{"formula": "the gas-phase reaction CHF3 → CHF2 + F", "xc": "ωB97M(2)//PBE0-D3(BJ)", "remark": "not checked against measurements", "reaction enthalpy at 298 K [kJ/mol]": 527.6}
{"formula": "aqueous-phase Ge–Si bond scission in the SiGe model cluster GeH2(SiH3)-SiH3 by H2O with the assistance of F⁻", "case": "3 further explicit waters, etchant at 1 mol/L, direct path with no adduct", "xc": "PBE0-D3(BJ)/SMD//B3LYP-D4", "remark": "this method missed its lab check; in ωB97M-V/SMD it lies below a neighboring minimum, so is no barrier from that side", "Gibbs energy of the second transition state relative to the separated reactants (2 H transfers, 25 °C) [kJ/mol]": 157.7}